DFT results

| compound | space group | system | method | remark | result | expt. |
|---|---|---|---|---|---|---|
| orthorhombic Sc₄AsTe₃ | Cmmm | - | PBEsol | - | Θ_D (elastic) 309.1 K | - |
| tetragonal KLiSO₄ | I-4 | - | LDA | - | one-third of the trace of the high-frequency dielectric tensor 2.114; directionally averaged long-wavelength refractive index 1.454; birefringence (n_e − n_o) -0.005 | KLiSO4 (II, P63): size of the birefringence 0.0006 (at 546.1 nm); KLiSO4 (hexagonal, P63): refractive index 1.4717 (at 589 nm, along c) |
| tetragonal CuRhW₂ | I4/mmm | - | MACE-MPA-0 (machine-learned potential) | - | E_f 0.13 eV atom⁻¹ | - |
| trigonal MoSiGe | P3₂12 | - | PET-OMat-S+D3(BJ) (machine-learned potential) | - | atomic volume 14.0 Å³/atom | - |
| rhombohedral ordered In₀.₄Al₀.₆As₀.₆P₀.₄ | R3m | +1% biaxial strain in the (0001) plane | PBEsol | - | lowest optical-branch frequency at the BZ center (negative for an imaginary mode) 40.95 cm⁻¹ | - |
| rock-salt BaO | Fm-3m | +0.5% biaxial strain in the (001) plane | PET-OMat-S (machine-learned potential) | - | lowest optical-branch frequency at the BZ center (negative for an imaginary mode) 78.18 cm⁻¹ | - |
| tetragonal GaZn₂Hf₃ | P4/mmm | - | r2SCAN | - | atomic volume 17.8 Å³/atom | - |
| Sr2AgO2I | R-3m | - | r2SCAN | - | m_e* 0.60 mₑ | - |
| tetragonal Ru₂CaGeAs | I4mm | - | PET-OMat-S (machine-learned potential) | - | elastic constant C44 47.45 GPa; ν_H 0.265; longitudinal acoustic velocity (polycrystalline average) 5.050 km s⁻¹; S-wave velocity of the polycrystalline material 2.855 km s⁻¹; Θ_D (elastic) 357.8 K | - |
| MgCd2SSe2 | P3m1 | - | PBEsol | - | E_f -0.76 eV atom⁻¹ | - |
| cubic SnIn | Pm-3m | - | HSE03 | - | average Fermi velocity 14.91 10⁵ m/s | - |
| triclinic GaLiGeSeS₃ | P1 | - | PBEsol | - | atomic volume 22.3 Å³/atom | - |
| monoclinic VSeTe | C2/m | - | BEEF-vdW | doubtful | E_f -0.47 eV atom⁻¹ | - |
| tetragonal ordered Mg₀.₈Hg₀.₂O | I4/m | - | PBEsol | - | atomic volume 10.5 Å³/atom | - |
| cubic barium yttrium oxide (BaY₂O₄) | Fd-3m | +0.75% biaxial strain in the (110) plane | revM11 | - | calculated direct band gap 10.29 eV | - |
| orthorhombic NiCaC₂ | Amm2 | - | PBEsol | - | atomic volume 12.2 Å³/atom | - |